Computed values

Zr6PdZn (Pm-3)
functional: linear response in PBEsol
λ_e-ph: 0.94

Sc2In2N (R-3m)
functional: linear response in r2SCAN
λ_e-ph: 0.47